DFT results

| Crystal | Symmetry | Theory | Result |
|---|---|---|---|
| Bi3 Pd3 Sr1 | P63/m, #176 | r2SCAN+rVV10 | states at Fermi level with spin-orbit coupling 0.52 per eV per atom |
| Al3 Ni12 Sb1 | P4/mmm, #123 | DFT-r2SCAN | states at Fermi level with spin-orbit coupling 0.53 per eV per atom |
| Rh2 W1 Zn1 | P4/mmm, #123 | DFT-r2SCAN | states at Fermi level with spin-orbit coupling 0.50 per eV per atom; cohesive energy with spin-orbit coupling 5.23 eV/atom |
| In1 Rh4 Sb3 | Pm, #6 | DFT-r2SCAN | states at Fermi level with spin-orbit coupling 0.19 per eV per atom |
| In1 La4 Pt1 | F-43m, #216 | DFT-r2SCAN | states at Fermi level with spin-orbit coupling 0.98 per eV per atom |
| CaNi4Sb12 | Im-3 | DFT-r2SCAN | states at Fermi level with spin-orbit coupling 0.66 per eV per atom |
| Hf2Mn2Si2C | C2/m | DFT-r2SCAN | states at Fermi level with spin-orbit coupling 0.41 per eV per atom; cohesive energy with spin-orbit coupling 5.66 eV/atom |
| Mg2In6Sn | P-1 | DFT-r2SCAN | states at Fermi level with spin-orbit coupling 0.40 per eV per atom |
| Au1 Cu1 Hf2 | P4mm, #99 | DFT-r2SCAN | states at Fermi level with spin-orbit coupling 0.53 per eV per atom |
| Ga2 Ir1 Pt1 | P4/mmm, #123 | DFT-r2SCAN | states at Fermi level with spin-orbit coupling 0.26 per eV per atom |
| Pt3 V1 Zn2 | P4/mmm, #123 | DFT-r2SCAN | states at Fermi level with spin-orbit coupling 0.37 per eV per atom; cohesive energy with spin-orbit coupling 4.45 eV/atom |
| Bi1 C1 Sn1 Y4 | Cmcm, #63 | DFT-r2SCAN | states at Fermi level with spin-orbit coupling 0.59 per eV per atom |
| Ta6WRu5 | Immm | DFT-r2SCAN | states at Fermi level with spin-orbit coupling 0.82 per eV per atom; cohesive energy with spin-orbit coupling 7.29 eV/atom |
| MoPt2Cu | P4/mmm | DFT-r2SCAN | states at Fermi level with spin-orbit coupling 0.53 per eV per atom |
| Ca2 Ir3 | Immm, #71 | DFT-r2SCAN | states at Fermi level with spin-orbit coupling 0.49 per eV per atom; cohesive energy with spin-orbit coupling 5.12 eV/atom |
| C3 P3 W2 Zr4 | C2/c, #15 | DFT-r2SCAN | states at Fermi level with spin-orbit coupling 0.28 per eV per atom; cohesive energy with spin-orbit coupling 6.78 eV/atom |
| B4 Co6 Hf1 La1 | Pmmm, #47 | DFT-r2SCAN | states at Fermi level with spin-orbit coupling 0.21 per eV per atom; cohesive energy with spin-orbit coupling 5.57 eV/atom |
| Hf2Al | I4/mcm | DFT-r2SCAN | states at Fermi level with spin-orbit coupling 0.88 per eV per atom; cohesive energy with spin-orbit coupling 5.52 eV/atom |
| Mn2 Ni9 Te1 | P4/mmm, #123 | DFT-r2SCAN | states at Fermi level with spin-orbit coupling 0.46 per eV per atom |
| Ba6 Br1 Ga2 I3 | C2/m, #12 | r2SCAN+rVV10 | states at Fermi level with spin-orbit coupling 0.39 per eV per atom |
| Ta2 W1 | C2/m, #12 | DFT-r2SCAN | states at Fermi level with spin-orbit coupling 0.92 per eV per atom; cohesive energy with spin-orbit coupling 7.60 eV/atom |
| B4 Os4 U1 | I41/acd, #142 | DFT-r2SCAN | states at Fermi level with spin-orbit coupling 0.27 per eV per atom |
| B6 Ta1 Ti4 | Cmmm, #65 | DFT-r2SCAN | states at Fermi level with spin-orbit coupling 0.41 per eV per atom; cohesive energy with spin-orbit coupling 6.67 eV/atom |
| Al1 Hf1 Zn1 | P-6m2, #187 | DFT-r2SCAN | states at Fermi level with spin-orbit coupling 0.30 per eV per atom; cohesive energy with spin-orbit coupling 4.11 eV/atom |